{"formula": "gas-phase reaction Ru(CO)4(SMe2) → Ru(CO)4 + Me2S", "xc": "PBE0-D3(BJ)", "Ru-S bond length to the leaving ligand in the reactant [angstrom]": 2.419, "sum of Wiberg-Mayer bond orders to the leaving ligand": 0.39, "k_rel (relaxed force constant) of the bond undergoing dissociation [N/m]": 127, "atoms-in-molecules (AIM) charge on the leaving ligand in the reactant [e]": 0.20, "electronic bond dissociation energy without fragment relaxation [kJ/mol]": 192}